DFT results

crystal	case	functional	remark	O 1s binding energy shift in the initial-state approximation, relative to the O mean in the pristine film [eV]	ΔE$_{B}$(O 1s, initial state) with respect to the same site in the defect-free cell [eV]
amorphous In-Zn oxide (In:Zn = 2:1)	O atom (bonded to 3 In and 1 Zn; 3.68 Å from the defect) at an O vacancy holding one H (charge +1; as H on metal; the missing O was bonded to 3 In; nearest metals In at 2.1 Å, In at 2.2 Å, In at 2.5 Å, Zn at 3.1 Å and Zn at 3.1 Å)	r2SCAN	not checked against measurements; a learned potential made the glass; without the cell's charged background, about 0.2 eV higher per unit of positive charge; with the core hole its sign may differ	-0.23	0.05
amorphous In-Ga-Zn oxide (In:Ga:Zn = 10:1:1)	O atom (bonded to 3 In and 1 Ga; 2.89 Å from the defect) at interstitial H (charge -1; as H on metal; nearest metals In at 1.8 Å, Zn at 2.7 Å, In at 2.9 Å, In at 3.3 Å and Ga at 3.3 Å)	r2SCAN	not checked against measurements; a learned potential made the glass; the structure isn't a minimum in HSE06; usually not the lowest form at this charge; without the cell's charged background, about 0.2 eV higher per unit of positive charge; with the core hole its sign may differ	0.22	-0.32